Calculated properties

Zn segregant at the Σ3 (112)[1-10] STGB in bcc W (solute on the W site 1.4 Å away from the interface plane, boundary area of 0.74 nm² per solute atom) was studied in r2SCAN meta-GGA (remark: this method missed its lab check), where its impurity segregation energy with respect to the substitutional position in bulk W (negative = attractive) equals -0.34 eV.